First-principles data

monolayer MoS<sub>2</sub> with 1.4 S per nm² replaced by Cl, reaction S(surface) + HCl(g) + 1/2 H2(g) → Cl(surface) + H2S(g), 1.40 nm² supercell by RPBE//r2SCAN+rVV10 (remark: not checked against measurements) → average reaction energy from zero to this coverage 1.83 eV